First-principles data

| formula | space group | system | functional | result |
|---|---|---|---|---|
| Y2C3N6 | P-1 | Au_Y, 1 out of 6 | DD-RSH-CAM | calculated widest gap near the Fermi level 2.151 eV; calculated gap between filled and empty levels 1.928 eV |
| MnFeSi4 | P4/mmm | - | PBEsol+DMFT | largest lasting moment of a d shell in the paramagnet 0.451 μB; largest instantaneous moment of a d shell 1.802 μB |